derived from a search for surface states (r2SCAN+rVV10) run on AsMg9N3Sb2 (space group P-3m1) (remark: may differ on a face or cut of like energy) finished: bulk bandgap retention at the surface with a semilocal functional = 81 %